Computed values

When B_i near the SiO2/Si3N4 interface (1.1 Å into the amorphous Si3N4 from interface 2, bonded to 1 N + 2 O at charge +3, bonded to 1 N + 1 O + 1 Si at charge -1) is calculated with HISS (remark: one site in one model; a metastable level in HSE06; the glass itself may hold the carrier; includes a wider rearrangement of the stack; its rebonding leaves an atom further out short of a bond; the defect moves or rebonds away from this site; the same calculation in HSE06 missed its lab check), the +2/+1 CTL referenced to the VBM of amorphous Si3N4 is 0.94 eV.